According to r2SCAN on HSE06 geometries, interstitial Au in alpha-Al2O3 in R-3c (charge 0, spin 1/2, about C1 symmetry, nucleus: O with 3 Al at 1.82 to 1.99 Å and 1 Au at 2.13 Å, 2.13 Å from the atom with the most spin) (remark: this charge is never the stable one; in a test radical the isotropic part was over 25% off the all-electron value) has an isotropic ¹⁷O hyperfine coupling a of -110 MHz and an axial ¹⁷O hyperfine coupling b (A∥ = a + 2b) of -22.6 MHz.
According to DD-PBE0 on HSE06 geometries, Pd replacing Hf in monoclinic hafnium dioxide (charge -1, spin 1/2, about C1 symmetry, nucleus: O with 1 Pd at 1.97 Å and 2 Hf at 2.05 to 2.07 Å, 1.97 Å from the atom with the most spin) has an isotropic ¹⁷O hyperfine coupling a of -9.39 MHz, an axial ¹⁷O hyperfine coupling b (A∥ = a + 2b) of -3.39 MHz, a quadrupole coupling eQVzz/h of ¹⁷O of -6.60 MHz and a net spin on the atom (in its Voronoi cell) of 0.015 electrons.
At the HSE06 level, a complex of Al replacing Zr and a vacancy on the O sublattice in ordered Hf0.5Zr0.5O2 in Pc (polar orthorhombic phase, Hf and Zr in alternate (001) planes, charge 0, spin 1/2, on the O site with 2 Hf and 2 Zr at a mean 2.19 Å, about C1 symmetry, nucleus: O with 2 Hf at 2.04 to 2.17 Å and 1 Zr at 2.11 Å, 3.5 Å from the atom with the most spin) shows an isotropic ¹⁷O hyperfine coupling a of -5.85 MHz, an axial ¹⁷O hyperfine coupling b (A∥ = a + 2b) of -2.08 MHz, a quadrupole coupling eQVzz/h of ¹⁷O of 1.77 MHz, a field-gradient asymmetry η of 0.38, a net spin on the atom (in its Voronoi cell) of 0.025 electrons and a net s spin on the atom (in its PAW sphere) of 0.001 electrons.
At the r2SCAN on HSE06 geometries level, Ca on Zr's site next to Cl on O's site in monoclinic ZrO2 in P21/c (charge -2, spin 1/2, on the O site with 3 Zr at a mean 2.09 Å, about C1 symmetry, nucleus: O with 4 Zr at 2.12 to 2.37 Å, 2.13 Å from the atom with the most spin) (remark: in a test radical the isotropic part was over 25% off the all-electron value) shows an isotropic ¹⁷O hyperfine coupling a of -2.13 MHz and an axial ¹⁷O hyperfine coupling b (A∥ = a + 2b) of -5.68 MHz.